F at the (114)[11̄0] Σ9 STGB of fcc Rh, 0.82 solute atoms per nm²; DFT-r2SCAN (remark: this method missed its lab check); energy change on moving the solute from its most stable bulk Rh site to the most stable segregation site (negative if bound) -0.87 eV
argutite (germanium dioxide), Au_Ge, charge 0, spin 1/2, about C2h symmetry, nucleus: Au with 6 O at 1.96 to 2.10 Å, part of the defect and with the most spin; DD-PBE0 on HSE06 geometries; site spin magnetisation (Voronoi-cell integration) 0.442 electrons
A-lanthanum oxide, Ni_La, charge +1, spin 2, about Cs symmetry, nucleus: La with 7 O at 2.32 to 2.68 Å, 5.97 Å from the atom with the most spin; DFT-HSE06 (remark: a lower, rearranged state exists); site spin magnetisation (Voronoi-cell integration) 0.013 electrons; site-projected net spin of s character (PAW sphere) 0.001 electrons; atomic p spin population ρp (PAW sphere) 0.011 electrons; integrated d spin density inside the atomic PAW sphere -0.002 electrons; Nf↑ − Nf↓ in the atom's PAW sphere 0.003 electrons
Ni(tmeda)Cl₂* + Al(CH₃)₂Cl* → Ni(tmeda)Cl* + Al(CH₃)₂Cl₂* on Al-terminated Ni₂Al₃(101̄1), tmeda: tetramethylethylenediamine; RPBE//rev-vdW-DF2 (remark: only an estimate, as no saddle converged; further bonds break past the saddle); transition-state energy relative to the separately adsorbed reactants 0.62 eV
PH₃ adsorbed at the bare (100) facet of TaC, coverage 0.78 per nm², intact; RPBE (remark: the same calculation in r2SCAN+rVV10 missed its lab check); binding energy to the surface (negative if bound) -0.45 eV
the reaction COH* → CO* + H* on Si-terminated HfSi(210) (axes b < c < a); optB88-vdW//rev-vdW-DF2 (remark: not checked against measurements); energy of reaction with all species adsorbed separately -0.76 eV
near-interface indium vacancy at the Al₂O₃/In₀.₅Ga₀.₅As(001) interface with cation termination, 3.3 Å into the In0.5Ga0.5As from interface 2, the lower cation-terminated (001) face of In0.5Ga0.5As against Al2O3, at a site bonded to 4 As; DFT-r2SCAN (remark: one site in one model; the defect moves or rebonds away from this site; includes a wider rearrangement of the stack; the same calculation in HSE06 missed its lab check); effective U for charge state +1 0.76 eV; effective U for charge state 0 -0.59 eV
S on O's site near the interface of amorphous Al2O3 on monolayer MoS2, 1.4 Å into the amorphous Al2O3 from interface 1, at a site bonded to 3 Al; HSE06+D3(BJ) (remark: one site in one model; shallow levels aren't counted); stable charge state across the band gap of monolayer MoS₂ 0.00 e